DFT results

Compound; Space group; Method; Relative mass taken up as O2 in the first step [%]
intermetallic Ho2NiPt7; #139; r2SCAN meta-GGA; 0.5
Cu2SnS3 (copper tin sulfide); #9; r2SCAN meta-GGA; 1.6
Er2NiSb2 (erbium nickel antimonide); #160; r2SCAN meta-GGA; 5.0
IrPS; #198; r2SCAN+rVV10; 15.7
Tl3PS4; #2; r2SCAN meta-GGA; 6.2
AgRhP2Se6; #163; r2SCAN+rVV10; 2.7
KAs2Te; #62; r2SCAN+rVV10; 3.4
β-P4S5; -; r2SCAN+rVV10; 16.1